DFT results

Compound; Space group; System; Method; Remark; Result
bare Cu(111); -; "reaction [C2H5O]* + Ru(EtCp)2 → EtCp* + [C2H5O]Ru(EtCp) (Ru(EtCp)2 = bis(ethylcyclopentadienyl)ruthenium) at a full inhibitor layer of ethanol (bound by EtOH → C2H5O* + ½ H2; 4.7 per nm²), less one molecule per cell,, 1.48 nm² cell"; optB88-vdW//r2SCAN+rVV10; "not checked against measurements; a lower path may exist; an inhibitor lifts off the surface, over an unknown barrier; from a constrained structure, not a true saddle"; "transition-state energy (relative to the separated reactants) 1.63 eV; activation barrier (from the adsorbed state) 2.56 eV"
cobalt; No. 194; freestanding 0.2 nm thick membrane with (0001) surface orientation, made, 1 atomic layer, 300 K, current along [11-20]; r2SCAN on rescaled PBEsol geometries; not checked against measurements; "ballistic conductance per width 6.24 G₀/nm; ballistic conductance per cross-sectional area 2.42 ×10¹⁵ S/m²; ratio to the bulk's ballistic conductance per area 2.28; ratio to the bulk's conductivity (at the same constant relaxation time) 2.42; share of the ballistic conductance in the majority spin channel 29 %"
amorphous HfO2 surface with OH at an areal density of 6.7 nm⁻²; -; "O atom (bonded to H and C, and to Hf of the surface; donating an H bond to O) of intact adsorbed MeOH, coverage 0.84 per nm²"; r2SCAN ΔSCF on r2SCAN+rVV10 geometries; "its lab check passed, but had no case like this; one small patch, and a learned potential made the glass"; "core-level O 1s binding energy (from the vacuum level of the adsorbate-free surface, calibrated to one measured line) 537.68 eV; core-level O 1s binding-energy shift (relative to the substrate's own line) 3.33 eV; initial-state part of the O 1s shift (relative to the substrate's own line) 1.78 eV; final-state (screening) part of the O 1s shift (relative to the substrate's own line) 1.55 eV"
free pair of neutral rubidium and iridium atoms; -; lowest electronic state found; scalar-relativistic r2SCAN; -; "energy of the next electron configuration found above the lowest (0.35 Å apart) 0.35 eV; energy of the next electron configuration found above the lowest (0.4 Å apart) 0.12 eV; energy of the next electron configuration found above the lowest (1.8 Å apart) 0.93 eV; energy of the next electron configuration found above the lowest (2 Å apart) 0.13 eV; energy of the next electron configuration found above the lowest (2.2 Å apart) 0.76 eV; energy of the next electron configuration found above the lowest (2.4 Å apart) 0.48 eV"
Cl-atom loss on electron ionization of gaseous BCl(PH3) (products: B(PH3)⁺ + Cl + 2 e⁻); -; -; CCSD(T)//ωB97X-D3(BJ); "not checked against measurements; a ground state's spin is unsure; the neutral has a lower form"; thermochemical threshold energy at 0 K 11.54 eV
a free-standing (100) film of 3 cation layers cut from θ (C2/m) Al2O3; -; indexed on a 11.8 × 2.9 × 5.6 Å cell, bare; LDA on r2SCAN+rVV10 geometries; not checked against measurements; "surface energy (mean of both faces) 1.3 J/m²; energy relative to the bulk α (corundum, R-3c) phase 561.6 meV per cation; energy of the crystal that it was cut from relative to the bulk α (corundum, R-3c) phase 127.8 meV per cation; magnitude of the difference between its faces' vacuum levels 2.49 eV"
single F atom adsorbed on clean GaN(10-10); -; -; DFT-PBEsol; the same calculation in r2SCAN+rVV10 missed its lab check on barriers; "hopping diffusion barrier in the easiest direction 0.392 eV; hopping diffusion barrier in the second easiest direction 2.175 eV"
low quartz (silicon dioxide); -; N replacing O paired with P replacing Si, in its lowest form at each charge; DD-r2SCAN; not checked against measurements; "lowest principal value of the elastic dipole (positive if it expands the crystal) (charge 0) -3.0 eV; middle principal value of the elastic dipole (positive if it expands the crystal) (charge 0) -1.0 eV; highest principal value of the elastic dipole (positive if it expands the crystal) (charge 0) 0.7 eV"
Si(111), with one H on each top Si atom; -; etch step (*Si)SiBr3 + HCl(g) → *SiH + SiBr3Cl(g) (HCl breaking the last Si-Si back bond), 1.15 nm² cell; rev-vdW-DF2//r2SCAN+rVV10; r2SCAN+rVV10 missed its lab check on barriers; "activation barrier (from the adsorbed state) 2.04 eV; transition-state energy (relative to the separated reactants) 1.82 eV; reverse barrier (from the adsorbed products) 2.34 eV; overall barrier (largest rise from any state to a later one, desorption included) 2.04 eV"
Rh–CH3NC(CH3)NCH2 bond cleavage in Rh(CH3NC(CH3)NCH2)(CO)2*, yielding Rh(CO)2* and CH3NC(CH3)NCH2*, on Rh(111); -; -; harmonic transition-state theory on optB88-vdW//rev-vdW-DF2; the same calculation in rev-vdW-DF2 missed its lab check on barriers; log10 of the backward rate constant in s⁻¹ (300 °C, per site at unit coverages) 9.5
amorphous ZrO2 on amorphous Al2O3; -; "interstitial H (charge +1; 1.6 Å into the amorphous Al2O3 from the interface; nearest its centre are H at 0.0 Å, O at 1.0 Å and O at 1.8 Å) in a stack"; PBEsol on HSE06 geometries; "atoms' shifts narrowly missed their lab check; one small model of the interface"; "initial-state O 1s binding-energy shift caused by the defect (one atom 1.0 Å from the defect's centre) 1.82 eV; initial-state O 1s binding-energy shift caused by the defect (one atom 1.8 Å from the defect's centre) 0.37 eV; initial-state Al 2p binding-energy shift caused by the defect (one atom 2.3 Å from the defect's centre, the lower in value of 2 sorts there) 0.17 eV; initial-state Al 2p binding-energy shift caused by the defect (one atom 2.3 Å from the defect's centre, the higher in value of 2 sorts there) 0.62 eV; initial-state Al 2p binding-energy shift caused by the defect (one atom 2.5 Å from the defect's centre) 0.64 eV; initial-state O 1s binding-energy shift caused by the defect (mean over 2 atoms 2.5 Å from the defect's centre) 0.31 eV"
reaction Mo(C6H6)2* + O* → Mo(cyclo[CCHCHCHCHCH])(C6H6)* + OH* on Mo(321); -; -; RPBE//rev-vdW-DF2; this method puts whole depositions too far uphill; reaction energy (each species adsorbed separately) -0.62 eV
gas-phase reaction TiCl3(OMe) → TiCl2(OMe) + Cl; -; -; a collision-limit estimate on r2SCAN-D4//PBE0-D3(BJ); not checked against measurements; "log10 of an upper bound on the high-pressure rate constant in s⁻¹ (200 °C) -27.9; log10 of an upper bound on the high-pressure rate constant in s⁻¹ (300 °C) -19.9; log10 of an upper bound on the high-pressure rate constant in s⁻¹ (400 °C) -14.2"
tetragonal TaRu; -; r2SCAN structure; DFT-PBEsol; the lattice has imaginary phonons at 295 K in one or more functionals; mean Fermi velocity 5.72 ×10⁵ m/s
hafnium mononitride; No. 225; vacancy-mediated Co diffusion, on Hf's site, paired with a vacancy of Hf; RPBE on r2SCAN geometries; not checked against measurements; solute-vacancy binding energy (positive if they attract) 0.07 eV
reaction RuSi(s) + SiH2I2(g) → 1/2 Ru2Si3(s) + 1/2 SiI4(g) + H2(g); -; -; rev-vdW-DF2; not checked against measurements; "electronic reaction energy -0.41 eV; reaction free energy with each gas at 1 bar (200 °C) -0.57 eV; reaction free energy with each gas at 1 bar (300 °C) -0.60 eV; reaction free energy with each gas at 1 bar (400 °C) -0.63 eV"